Calculated properties

moganite (SiO₂), -0.8% (010) biaxial strain | non-SCC DFTB (tight binding) | strain energy E_s: 0.263 meV/atom | mean in-plane stress σ_∥ (positive = tensile): -0.448 GPa
Ti₃Te₄ (#148), +2% (0001) biaxial strain | r2SCAN meta-GGA | strain energy E_s: 2.793 meV/atom | mean in-plane stress σ_∥ (positive = tensile): 0.770 GPa